Calculated properties

Calculations on Y2ZnS (Cmcm) with r2SCAN meta-GGA yield an Y 4d electron count per atom (filled states) of 2.3, an Y 4d-band center vs. E_F (occupied states) of -2.41 eV, a Zn 3d electron count per atom (filled states) of 9.9, a Zn 3d-band center vs. E_F (occupied states) of -7.23 eV, a S 3p electron count per atom (filled states) of 4.7 and a S 3p-band center vs. E_F (occupied states) of -5.20 eV. With r2SCAN meta-GGA, we obtain for Co₂La₂Ni (C2/m) a Ni 3d electron count per atom (filled states) of 8.8 and a Ni 3d-band center vs. E_F (occupied states) of -2.08 eV. Calculations on Al₂Mg₄Y (Cmmm) with r2SCAN meta-GGA yield an Y 4d electron count per atom (filled states) of 2.2, an Y 4d-band center vs. E_F (occupied states) of -1.67 eV, an Al 3p electron count per atom (filled states) of 3.1 and an Al 3p-band center vs. E_F (occupied states) of -2.30 eV. Calculations on CaO₄PRb (P2₁/m) with r2SCAN meta-GGA yield a Rb 4p electron count per atom (filled states) of 6.0, an occupied Rb 4p band center relative to the valence band maximum of -8.65 eV, a P 3p electron count per atom (filled states) of 1.1, an occupied P 3p band center relative to the valence band maximum of -4.34 eV, an O 2p electron count per atom (filled states) of 5.1 and an occupied O 2p band center relative to the valence band maximum of -2.06 eV. With r2SCAN+rVV10, we obtain for C₃H₄BN₂Cl₃ (P-1) a C 2p electron count per atom (filled states) of 2.7, an occupied C 2p band center relative to the valence band maximum of -4.81 eV, a H 1s electron count per atom (filled states) of 0.6, an occupied H 1s band center relative to the valence band maximum of -6.76 eV, a B 2p electron count per atom (filled states) of 1.4 and an occupied B 2p band center relative to the valence band maximum of -4.53 eV. Calculations on LaMgTe₂ (Amm2) with r2SCAN+rVV10 yield a La 5d electron count per atom (filled states) of 2.2, a La 4f electron count per atom (filled states) of 0.2, a La 4f-band center vs. E_F (occupied states) of -2.23 eV, a Te 5s electron count per atom (filled states) of 1.7, a Te 5s-band center vs. E_F (occupied states) of -11.62 eV and a Te 5p electron count per atom (filled states) of 4.7. Calculations on CsLaSe₄Si (P2₁) with r2SCAN+rVV10 yield a Se 4p electron count per atom (filled states) of 4.7 and an occupied Se 4p band center relative to the valence band maximum of -1.70 eV. With r2SCAN+rVV10, we obtain for Bi₂Ca₄N (I4/mmm) a Bi 6s electron count per atom (filled states) of 1.8, a Bi 6s-band center vs. E_F (occupied states) of -9.69 eV, a Bi 6p electron count per atom (filled states) of 4.7, a Bi 6p-band center vs. E_F (occupied states) of -1.01 eV, a N 2p electron count per atom (filled states) of 4.8 and a N 2p-band center vs. E_F (occupied states) of -1.25 eV. With r2SCAN meta-GGA, we obtain for Rh₅Sr₂Zn₅ (Pmmm) a Rh 4d electron count per atom (filled states) of 8.7, a Rh 4d-band center vs. E_F (occupied states) of -1.93 eV, a Zn 3d electron count per atom (filled states) of 10 and a Zn 3d-band center vs. E_F (occupied states) of -7.20 eV. Calculations on BaNi₄Sb₁₂ (Im-3) with r2SCAN meta-GGA yield a Ba 5p electron count per atom (filled states) of 6.0, a Ba 5p-band center vs. E_F (occupied states) of -14.46 eV, a Ni 3d electron count per atom (filled states) of 8.9, a Ni 3d-band center vs. E_F (occupied states) of -2.40 eV, a Sb 5s electron count per atom (filled states) of 1.8 and a Sb 5s-band center vs. E_F (occupied states) of -9.63 eV. Calculations on ordered Cs₀.₅K₀.₅InCl₂ (P2/m) with r2SCAN+rVV10 yield a Cs 5p electron count per atom (filled states) of 6.0, an occupied Cs 5p band center relative to the valence band maximum of -7.70 eV, a K 3p electron count per atom (filled states) of 6.0, an occupied K 3p band center relative to the valence band maximum of -13.18 eV, an In 5s electron count per atom (filled states) of 1.9 and an occupied In 5s band center relative to the valence band maximum of -2.45 eV. With r2SCAN meta-GGA, we obtain for AuLaPdRh (Pmmm) a Pd 4d electron count per atom (filled states) of 9.3, a Pd 4d-band center vs. E_F (occupied states) of -2.57 eV, an Au 5d electron count per atom (filled states) of 9.6 and an Au 5d-band center vs. E_F (occupied states) of -4.44 eV.